Simulation summary

HfO2 (space group Pca21), Sc on Hf's site next to Si on Hf's site by HSE06 (remark: the host may rearrange around Sc_Hf–Si_Hf(+2); another spin is within 0.1 eV) => net spin moment (charge +2) 3 μB